First-principles data

[HSE06 on r2SCAN geometries] amorphous InGaZnO4, O atom (bonded to 1 In and 2 Ga; 3.35 Å from the defect) at interstitial H (charge +1; as a hydroxyl; nearest metals Ga at 2.4 Å, Ga at 2.5 Å, In at 2.5 Å, In at 2.6 Å and Zn at 3.3 Å) (remark: such values missed their lab check; a learned potential made the glass): ¹⁷O quadrupole coupling constant (C_Q) = 5.33 MHz